Crystal  Space group  System  Method  Remark  Result
ZrCuSiAs  P4/nmm  Ge substituting for Si, under +2% of biaxial strain in the (001) plane (on the ordered crystal's own axes), 25% Ge  r2SCAN meta-GGA  -  density of states within about 0.4 eV of the Fermi level 0.182 states/eV per atom
monoclinic TaMo2CuAl7  Cm, monoclinic  neutral Mo vacancy defect (next to 9 Al and 3 Cu), 33-atom host supercell  DFT (PBEsol)  -  mean outward shift of the defect site's first shell of neighbours -0.038 Å; largest shift of a host atom 0.233 Å
PbFCl-type SrFCl (100) surface  -  10.4 Å thick film  HSE06@PBE  -  ionization energy 7.6 eV
Ti4GeSi7  C2  neutral Ti vacancy (site 3 of 3), 24-atom cell, from the pure elements  DFT (PBE)  doubtful: it includes the strain energy of another functional's geometry  formation energy 3.7 eV
trigonal ordered Sc0.25Al0.75N (11-20) surface  P3m1, trigonal  6.4 Å thick film  r2SCAN meta-GGA  -  electron affinity 2.2 eV
L10 PdPt  P4/mmm  (101) surface, 9.0 Å film  DFT (PBEsol)  doubtful  density of states within about 0.2 eV of the Fermi level 1.934 states/eV per atom
orthorhombic CoNi4Si5  Cmmm, orthorhombic  -  DFT-LDA  -  calculated band gap 0.0 eV
NaTl-type LiCd  Fd-3m  (111) surface, 15.3 Å film  rSCAN  -  work function 4.0 eV
SnGeSi4  P3m1  -  DFT (PBE)  -  volume 23 Å³ per atom
diamond cubic silicon (111) surface  Fd-3m, cubic  18.9 Å thick hydrogen-passivated film  HSE06@PBE  -  electron affinity 3.6 eV
GeSi5N8  I-4  -  HSE06@PBE  -  calculated widest gap near the Fermi level 5.063 eV; calculated gap between filled and empty levels 5.063 eV
orthorhombic ordered W0.5Mo0.5Si2  Cmmm, orthorhombic  -  DFT-LDA  without LO-TO splitting  highest zone-center phonon 448 cm⁻¹
orthorhombic Pb4SnS3Te2  Fmm2, orthorhombic  Br at the S position (site 1 of 3), 1 of 9 replaced  r2SCAN meta-GGA  -  calculated gap between filled and empty levels 0.000 eV
Ga2Al2PAs3  P-4m2  under +0.5% of biaxial strain in the (001) plane (on the ordered crystal's own axes)  DFT-LDA  -  calculated widest gap near the Fermi level 1.083 eV; calculated gap between filled and empty levels 1.083 eV
Bi3SbSe3Te3  -  I substituting for Se (next to 3 Bi) in a sheet, 1 in 6  r2SCAN+D4  doubtful: it includes the strain energy of another functional's geometry  substitution energy 0.4 eV
monoclinic Ag4GeCS6 (010) surface  Cm, monoclinic  11.8 Å thick film  r2SCAN meta-GGA  doubtful: it includes the strain energy of another functional's geometry  surface energy 0.1 J/m²
cubic sodium hexafluorobismuthate (NaBiF6)  Fm-3m, cubic  (001) face, 8.6 Å thick film  HSE06@PBE  -  calculated smallest direct gap 5.412 eV
L12 AuAg3  Pm-3m, cubic  -  PBEsol+D3(BJ)  -  density of states within about 0.2 eV of the Fermi level 0.262 states/eV per atom
rhombohedral Al4C3  R-3m  (11-20) surface, 6.7 Å film  PBE+D3(BJ)  -  ionization energy 4.6 eV
hexagonal potassium phosphide (K3P)  P6_3/mmc, hexagonal  (0001) face, 20.3 Å thick film  DFT (PBE)  -  electron affinity 1.9 eV
TiAu4  I4/m  (110) surface, 13.7 Å film  DFT (PBEsol)  -  density of states within about 0.2 eV of the Fermi level 0.540 states/eV per atom
vanadium pentoxide (V2O5)  -  slab model of the (010) surface, approx. thickness 12 Å, S instead of the outermost O  r2SCAN+rVV10  -  ionization energy 7.0 eV
trigonal Hf2ZrC3  P-3m1, trigonal  -  DFT (PBE)  -  volume 13 Å³ per atom
monoclinic Ta4Ti2NbVB8  C2/m, monoclinic  -  DFT (PBEsol)  -  density of states within about 0.4 eV of the Fermi level 0.255 states/eV per atom; energy of mixing from Ta2TiVB4 and Ta2TiNbB4 in the P2/m structure 5.193 meV/atom